Computed values

When the reaction O-H* + AlEt3 → O-AlEt2* + C2H6 (AlEt3 = triethylaluminium) on amorphous SiO2 surface with an OH density of 4.1 nm⁻² (1.45 nm² surface unit cell, gas-phase pressure of 10 Pa) is calculated with transition-state theory on rev-vdW-DF2//r²SCAN+rVV10 (remark: this method missed its lab check on sticking probabilities; one patch of a glass that a learned potential made; the slab has a lower form), the log10 of the net rate per site in s⁻¹ at 150 °C, for this reaction in the absence of competing ones is 4.4, the log10 of the net rate per site in s⁻¹ at 250 °C, for this reaction in the absence of competing ones is 4.3, the log10 of the net rate per site in s⁻¹ at 350 °C, for this reaction in the absence of competing ones is 4.2 and the log10 of the net rate per site in s⁻¹ at 450 °C, for this reaction in the absence of competing ones is 3.7.